Simulation summary

formula	symmetry	system	method	remark	result
gas-phase reaction InF3(NH3) → InF3 + NH3	-	-	ωB97M-V//PBE0-D3(BJ)	this method missed its lab check	bond dissociation enthalpy at 298 K 138.0 kJ mol⁻¹; free energy change ΔG for the reaction at 298 K, 1 bar 99 kJ mol⁻¹; free energy change ΔG for the reaction at 500 K, 1 bar 72 kJ mol⁻¹; free energy change ΔG for the reaction at 700 K, 1 bar 44 kJ mol⁻¹
monoclinic hafnium dioxide	-	hafnium–oxygen divacancy (V(Hf)–V(O)), charge -1, spin 1/2, on the O site with 3 Hf at a mean 2.08 Å, about C1 symmetry, nucleus: Hf with 7 O at 2.05 to 2.23 Å, 2.19 Å from the atom with the most spin	PBEsol on HSE06 geometries	this charge is never the stable one; the isotropic part lacks core polarization	Hf-177 isotropic HFCC -17.8 MHz; b(¹⁷⁷Hf) in A∥ = a + 2b 0.24 MHz
an isolated pair of neutral Ne and Cs atoms	-	lowest electronic state found, spin-unrestricted	scalar-relativistic r²SCAN	-	net number of unpaired electrons at 0.7 Å 1; net number of unpaired electrons at 0.8 Å 1; net number of unpaired electrons at 0.9 Å 1; net number of unpaired electrons at 1 Å 1; net number of unpaired electrons at 1.1 Å 1; net number of unpaired electrons at 1.2 Å 1
dissociative electron capture by SH yielding S⁻ + H in the gas phase	-	-	B2GP-PLYP-D3(BJ)//ωB97X-D3(BJ)	not checked against measurements	thermochemical reaction threshold ΔE(0 K) 1.53 eV
AlN (aluminium nitride)	-	molybdenum on the aluminum site, in the growth that favours it most, with chemical potentials relative to the elements of 0 eV for Mo and -2.17 eV for Al	r²SCAN with HSE06 band edges	not checked against measurements	E_form at the VBM (q = +2) -2.14 eV; E_form at the VBM (q = +1) -0.34 eV; E_form at the VBM (q = 0) 3.60 eV; E_form at the VBM (q = -1) 8.03 eV; E_form at the VBM (q = -2) 13.19 eV; formation energy ΔEf with the Fermi level at the center of the bandgap 2.46 eV
wurtzite GaN	P63mc	Al on Ga's site next to interstitial N, charge +2, spin 1/2, about C1 symmetry, nucleus: Ga with 4 N at 1.88 to 2.12 Å, 2.62 Å from the atom with the most spin	r²SCAN on HSE06 geometries	-	nuclear quadrupole coupling constant (NQCC) of gallium-69 78.0 MHz; Voronoi spin population of the atom 0.023 electrons
a-In-Zn-O (cation ratio In:Zn = 1:1)	-	In atom (neighbours O at 2.00, 2.11, 2.20 and 2.23 Å; H at 1.84 Å; nearest metal Zn at 3.17 Å; 1.84 Å from the defect) at an O vacancy holding two H (charge +2; as one H on metal and a hydroxyl; the missing O was bonded to 4 In; nearest metals In at 1.9 Å, In at 2.2 Å, In at 2.3 Å, In at 2.3 Å and Zn at 3.5 Å)	HSE06 ΔSCF on r²SCAN geometries	not checked against measurements; a learned potential made the glass; without the cell's charged background, about 0.2 eV higher per unit of positive charge	In 3d core-level binding energy shift relative to the In average in the defect-free film 0.34 eV
a-InGaZnO4	-	reaction Zn-O + H2O → Zn-OH + H-O of one molecule with one Zn-O bond, mean over 3 typical bonds	rev-vdW-DF2 on r²SCAN+rVV10 geometries	the same calculation in r2SCAN+rVV10 missed its lab check on reaction energies; a learned potential made the glass; the search is unsure in glasses with a metal; many such bonds gave no path; at some sites the attacked bond doesn't fully break; at some sites it includes a lasting rearrangement of the glass	reaction energy relative to the gas-phase molecule and the pristine glass (negative = exothermic) 0.77 eV
gas-phase reaction AlMe2(OtBu) → AlMe2(OH) + Me2C=CH2	-	-	PBE0-D3(BJ)	-	size of the imaginary frequency along the reaction coordinate at the transition state 1745 cm-1; r‡(C···H), breaking 1.308 Å; r‡(O···C), breaking 2.035 Å; forming O-H bond length in the transition state 1.331 Å
Al(100) surface carrying 25.1 adsorbed fluorine atoms per nm², with no termination before adsorption	-	reaction 1/2 F2(g) → F(surface), 1.27 nm² cell	r²SCAN+rVV10	this method missed its lab check; a rebuilt layer, which a real surface needn't reach	average ΔE of reaction over the coverage range from zero to the present coverage -5.01 eV; mean reaction energy between 18.9 nm⁻² and this coverage -5.31 eV
wurtzite GaN co-doped with Ca (8.33% of cation sites) and Zr (8.33% of cation sites)	-	(0001) film at -2% biaxial strain, one quasi-random Ga40Ca4Zr4N48 cell, single domain	GGA-PBEsol	not checked against measurements	elastic constant C11 302 GPa; elastic constant C12 147 GPa; elastic constant C13 113 GPa; elastic constant C33 317 GPa; elastic constant C44 67 GPa
a-In-Ga-O (cation ratio In:Ga = 1:5)	-	O atom (bonded to 3 Ga; 3.40 Å from the defect) at interstitial H (charge -1; as a hydroxyl; nearest metals Ga at 2.6 Å, Ga at 2.6 Å, Ga at 2.7 Å, Ga at 2.8 Å and Ga at 2.8 Å)	HSE06 on r²SCAN geometries	such values missed their lab check; a learned potential made the glass; metals trap two of the electrons, and in HSE06 such forms are almost never as stable as charge +1; includes a lasting rearrangement of the glass	¹⁷O NMR quadrupolar coupling parameter C_Q 4.78 MHz
splitting of adsorbed Si2H6 into adsorbed SiH3SiH2 and one hydrogen adatom on Si-terminated CoSi2(111) with silicon predeposited at an areal density of 16.1 atoms/nm²	-	1.12 nm² cell	r²SCAN+rVV10//rev-vdW-DF2	the same calculation in rev-vdW-DF2 missed its lab check on clean surfaces' barriers	barrier height from the adsorbed reactant to the transition state 0.49 eV; ETS − E(separately adsorbed products) 1.66 eV; apparent activation energy relative to the gas-phase reactant 0.15 eV
CH3CH2C* → CH3CHC* + H* on the Mo/N-terminated β-Mo2N(001) surface	-	-	harmonic transition-state theory on rev-vdW-DF2	this method missed its lab check on barriers	log10 of the rate constant of the forward reaction in s⁻¹ at 200 °C 10.4; log10 of the rate constant of the forward reaction in s⁻¹ at 300 °C 10.9; log10 of the rate constant of the forward reaction in s⁻¹ at 400 °C 11.3; log10 kb (s⁻¹ per site, unit coverages) at 300 °C 7.8
W native oxide, modeled as a-WO3 with 4.1 OH/nm²	-	reaction O-H* + MoCl5 → O-MoCl4* + HCl at a full inhibitor layer of (dimethylamino)trimethylsilane (bound by SiMe3(NMe2) + H* → SiC3H9* + C2H7N; 2.7 per nm²), less one molecule per cell,, 1.46 nm² cell, gas at 10 Pa	transition-state theory on rev-vdW-DF2//r²SCAN+rVV10	not checked against measurements; a product has no bond to the surface, and might desorb; a surface atom is drawn up, over an unknown barrier; from a constrained structure, not a true saddle; may be too low, as electrons probably enter the slab's coarsely sampled conduction band; one patch of a glass that a learned potential made; with estimated vibrations	decadic logarithm of the reverse reaction rate constant, k in s⁻¹, at 400 °C 2.4
Ru(CH2CHCHCH)(CO)3* fragmentation step giving Ru(CO)3* + CH2CHCHCH* on an Ru(0001) slab	-	-	harmonic transition-state theory on RPBE//rev-vdW-DF2	the barrier may be far too high, as the path may not begin at the reactant's lowest pose	log10 of the rate constant of the forward reaction in s⁻¹ at 200 °C 11.7; log10 of the rate constant of the forward reaction in s⁻¹ at 300 °C 12.1; log10 of the rate constant of the forward reaction in s⁻¹ at 400 °C 12.4; log10 kb (s⁻¹ per site, unit coverages) at 300 °C 10.2
unsupported (001) slab of rutile TiO2 (space group P42/mnm) containing 10 cation layers	-	2×2 cell, with 4 NH3 taken up on each face per 84 Å² cell	r²SCAN+rVV10	not checked against measurements; sensitive to the arrangement of H; the k-mesh can miss a band edge	average ionization potential of the two surfaces 4.21 eV; χ (mean of both faces) 1.60 eV; calculated electronic band gap (counting any surface states) 2.61 eV
gas-phase bond fission of AuCl(PF3) yielding Au(PF3) + Cl	-	-	ωB97M-V//ωB97X-D3(BJ)	not checked against measurements	D_0 4.53 eV
2H-tungsten(IV) selenide	-	ruthenium interstitial	DD-RSH-CAM	a lower state may be missing; less sure for a partly filled d or f shell; this method missed its lab check	(+/0) charge transition level above the VBM 0.72 eV; (+/0) charge transition level below the CBM 0.78 eV
loss of one N atom from adsorbed CH3N to the surface, forming CH3* and N*, on Al-terminated Al3Ti(110)	-	-	optB88-vdW//rev-vdW-DF2	the same calculation in rev-vdW-DF2 missed its lab check	barrier height from the adsorbed reactant to the transition state 1.78 eV
gas-phase formation of Mo(HCOO)F5 and HF from MoF6 and HCOOH by protonolysis	-	-	CCSD(T)//ωB97X-D3(BJ)	the same calculation in ωB97M-V missed its lab check on transition metals' reaction enthalpies	heat of reaction ΔH at 298 K 27.9 kJ mol⁻¹
*CCHCHC + *O → *CCHCC + *OH on Rh(211)	-	-	harmonic transition-state theory on optB88-vdW//rev-vdW-DF2	the same calculation in rev-vdW-DF2 missed its lab check on barriers; the barrier may be too low, as DFT didn't follow the whole path	log10 of the forward rate coefficient in s⁻¹ per surface site at 200 °C, for unit coverages of the reactants -2.7; log10 of the forward rate coefficient in s⁻¹ per surface site at 300 °C, for unit coverages of the reactants 0.1; log10 of the forward rate coefficient in s⁻¹ per surface site at 400 °C, for unit coverages of the reactants 2.1; log10 kb (s⁻¹ per site, unit coverages) at 300 °C 3.8
clean (110) surface of molybdenum	-	tricarbonyl(trimethylenemethane)ruthenium adsorbed on a full inhibitor layer of trimethoxy(propyl)silane (bound by Si(nPr)(OMe)3 → SiC5H13O2* + CH2O* + ½ H2; 2.0 per nm²), less one molecule per cell,, 1.54 nm² cell	rev-vdW-DF2//r²SCAN+rVV10	not checked against measurements; the adsorbed molecule has taken so much charge that it has all but reacted	E_ads of the molecule (negative = bound) -4.87 eV
β-Si3N4(0001) with 6.0 NH2/nm² and 6.0 NH/nm²	-	band of the bend of NH bonded to two Si (the higher in wavenumber of 2 such; one mode per cell) at the reacting site before the step N-H* + SiMe2(NMe2)2 → N-SiMe2(NMe2)* + HNMe2, 1.5 nm² cell	r²SCAN+rVV10	not checked against measurements	absolute IR intensity A per cell (E-field perpendicular to the surface) 9.2 km/mol
YF3(010)	-	reaction Y* + 3 F* + 2 SiCl4(g) → Y vacancy + YFCl2(g) + 2 SiFCl3(g) at a top Y atom (originally bonded to 8 F), 1.66 nm² cell	r²SCAN+rVV10	this method missed its lab check on which materials etch	ΔE_overall per atom removed 5.52 eV
the reaction CH2OH* → CHOH* + H* on Ni/Si-terminated NiSi(111)	-	-	harmonic transition-state theory on rev-vdW-DF2	this method missed its lab check on barriers; the barrier may be too low, as DFT didn't follow the whole path	log10 of the rate constant of the forward reaction in s⁻¹ at 200 °C 1.8; log10 of the rate constant of the forward reaction in s⁻¹ at 300 °C 3.8; log10 of the rate constant of the forward reaction in s⁻¹ at 400 °C 5.3; log10 kb (s⁻¹ per site, unit coverages) at 300 °C 4.0
α-cristobalite SiO2(101) with 4.9 single silanols per nm²	-	band of the O-H stretch of weakly hydrogen-bonded OH bonded to Hf and Si (one mode per cell) at the reacting site after the step Hf-O-H* + ZrCl4 → Hf-O-ZrCl3* + HCl (earlier: HfCl4 binds at O-H and loses Cl as HCl, then H2O replaces the grafted group's Cl with OH, releasing HCl (three times)), 1.6 nm² cell	rev-vdW-DF2	not checked against measurements; the product may have lower forms	absolute IR intensity A per cell (E-field perpendicular to the surface) 5.3 km/mol
Si(100)-(2×1):H with one H per dimer atom	-	reaction Si-H* + MoCp2H2 → Si-MoH(C5H5)2* + H2 (MoCp2H2 = bis(cyclopentadienyl)dihydridomolybdenum), 1.18 nm² cell, gas at 10 Pa	transition-state theory on rev-vdW-DF2//r²SCAN+rVV10	this method missed its lab check on sticking probabilities; with estimated vibrations	log10 of net reaction events per site per second at 150 °C, disregarding competing reactions -14.3; log10 of net reaction events per site per second at 250 °C, disregarding competing reactions -11.7; log10 of net reaction events per site per second at 350 °C, disregarding competing reactions -9.9; log10 of net reaction events per site per second at 450 °C, disregarding competing reactions -8.6
Ti(OiPr)4 adsorbed on bare bixbyite Y2O3(111)	-	coverage 0.52 per nm², intact	r²SCAN+rVV10	not checked against measurements	energy of adsorption, negative when adsorption is favorable -3.75 eV
second transition state in the aqueous cleavage of the Si-O bond of Si(CH3)-O at a corner of the cage Si4O6, whose other corners bear H (a cluster model of a low-k organosilicate) by HF	-	3 further explicit waters, etchant at 1 mol/L, associative path; at this point: Si-O breaks and 2 H transfers	B3LYP-D4/C-PCM	-	Si–O_LG distance (LG: leaving group) 1.972 Å; imaginary-mode frequency νi (magnitude) 427 cm-1
aqueous wet-etch step in which water, with help from NH3, breaks the Si-C bond of the low-k OSG model SiF3-CH3	-	3 further explicit waters, etchant at 1 mol/L, associative path	ωB97M-V/C-PCM//B3LYP-D4	this method missed its lab check	Gibbs energy change ΔG for forming the prereaction complex from the separated reactants at 25 °C 36.8 kJ mol⁻¹; G_rel of the Si–O bond-forming, H-transfer transition state TS1 (25 °C, zero at separated reactants) 36.5 kJ mol⁻¹; free energy of the adduct intermediate relative to the isolated reactants at 25 °C -5.8 kJ mol⁻¹; Gibbs energy of the second transition state relative to the separated reactants (Si-O forms, Si-C breaks and H transfer, 25 °C) 133.7 kJ/mol; Gibbs free energy change from the separated reactants to the product complex at 25 °C -115.8 kJ mol⁻¹
cubic indium sesquioxide	-	vacancy–hydrogen complex (V(In)–H(i)), charge -1, spin 1/2, on the In site with 6 O at a mean 2.19 Å, about C1 symmetry, nucleus: In with 6 O at 2.13 to 2.26 Å, 4.77 Å from the atom with the most spin	HSE	this charge is never the stable one	indium-115 quadrupole coupling constant eQV_zz/h -90.6 MHz; ηQ 0.77; Voronoi spin population of the atom 0.001 electrons; site-projected net spin of s character (PAW sphere) -0.001 electrons; d-projected spin magnetization within the atom's PAW sphere 0.001 electrons